Formula; Space group; Functional; Result
orthorhombic La2In3Ge3; Pmmm, no. 47; r2SCAN; "bandwidth of hyperbolic dispersion 0.00 eV; average interband dielectric loss factor ε″ over the 800–2500 nm band 47"
rhombohedral Na2BeGeCl6; R3, no. 146; HSE06; calculated VBM–CBM gap 5.2 eV